DFT results

According to DFT (LDA), Ca₃La₄O₉ in No. 155 has a calculated direct gap Eg,dir of 3.117 eV.
According to BLYP+SOC, BaCl₄Fr₂ in No. 139 (fixed Fr₂PbCl₄ cell) has a calculated direct gap Eg,dir of 4.366 eV.
According to HSE06+D3(BJ), 1T-hafnium disulfide in No. 164 has a calculated direct gap Eg,dir of 2.775 eV.
According to r2SCAN+rVV10, Al₂Ga₂P₃Sb in No. 38 (fixed Ga₂Al₂As₃Sb cell) has a calculated direct gap Eg,dir of 0.298 eV.
According to DFT-HSE06, K2SnHfSe4 in P2/m has a calculated direct gap Eg,dir of 0.792 eV.
According to evGW0@r2SCAN, MgS₃Zn₂ in No. 119 (under +1.5% shear between [001] and [110]) has a calculated direct gap Eg,dir of 4.145 eV.
At the DFT-HSE06 level, CsGeSe₃ in No. 2 (fixed CsSnSe₃ cell) shows a calculated direct gap Eg,dir of 1.998 eV.
At the DFT-HSE06 level, BiBrCaS₂ in No. 12 ((010)-plane biaxial strain: +3%, cell clamped out of plane) shows a calculated direct gap Eg,dir of 2.861 eV.
At the DFT-HSE06 level, BeNaP in No. 129 shows a calculated direct gap Eg,dir of 2.292 eV.
At the r2SCAN+D3(BJ) level, BeZn3S4 in R3m (+2.4% uniaxial strain along [1-100]) shows a calculated direct gap Eg,dir of 3.062 eV.
Experiment gives unstrained LiTaO3 (R3c) a smallest direct gap of 4.9 eV (298 K). At the DD-PBE0 level, ferroelectric lithium tantalate (under uniaxial strain of +3% in the [0001] direction, other dimensions fixed) shows a calculated direct gap Eg,dir of 5.749 eV.
At the DFT-HSE06 level, RbGaH4 in F-43m shows a calculated direct gap Eg,dir of 6.088 eV.
According to LC-ωPBE, Cd₂Hg₂Se₅Zn in No. 8 (-0.75% (001) biaxial strain) has a calculated direct gap Eg,dir of 5.355 eV, a strain energy Es of 0.714 meV per atom and an avg. in-plane stress (+ = tension) of -0.572 GPa.
At the GW (G₀W₀@PBE) level, Be₃HgS₂Se₂ in No. 25 (+0.8% (001) biaxial strain) shows a calculated direct gap Eg,dir of 2.511 eV.
In experiments on unstrained CuGaSe2 (chalcopyrite, I-42d), the band gap is 1.67 eV. At the DFT-HSE06 level, chalcopyrite copper gallium diselenide in No. 122 ((100)-plane biaxial strain: +1%, cell clamped out of plane) shows a calculated direct gap Eg,dir of 1.283 eV, a strain energy Es of 1.988 meV per atom and an avg. in-plane stress (+ = tension) of 1.389 GPa.
According to DFT (LDA), CsH₂NaPd in No. 107 (-1.5% (001) biaxial strain) has a calculated direct gap Eg,dir of 0.826 eV.